DFT results

formula	space group	theory	E_f [eV atom⁻¹]
Ta₂NiPt₉ intermetallic	No. 123	r²SCAN	-0.56
K₂VCl₄F₂	No. 12	r2SCAN+U+rVV10	-2.24
ordered Ba₀.₅Sr₀.₅Ga₂	No. 191	r²SCAN	-0.59
Ba₅AgAu intermetallic	No. 11	r²SCAN	-0.29